DFT results

We ran r2SCAN meta-GGA on a sulfur-on-antimony substitution (SSb) in Ag1 Mg1 Sb1 [F-43m] (site fraction 1/8) and found that its density of states within about 0.4 eV of the Fermi energy is 0.147 states/eV per atom.